InGa<sub>3</sub>AlPAs<sub>4</sub> (Cm) was studied in vdW-DF (remark: doubtful: it includes the strain energy of another functional's geometry), where its mixing enthalpy with respect to Imm2 Ga<sub>4</sub>AlPAs<sub>4</sub> and Imm2 In<sub>4</sub>AlPAs<sub>4</sub> equals 8.88 meV per atom.
Within LAK, In<sub>2</sub>Ga<sub>2</sub>AlPAs<sub>4</sub> (Cm) (remark: doubtful: it includes the strain energy of another functional's geometry) is found to have a mixing enthalpy with respect to Imm2 Ga<sub>4</sub>AlPAs<sub>4</sub> and Imm2 In<sub>4</sub>AlPAs<sub>4</sub> of 12.50 meV per atom.